Computed values

With HSE06 hybrid DFT, we obtain for Be2PoSe (space group I-42d) a volume of 20.6 Å³/atom.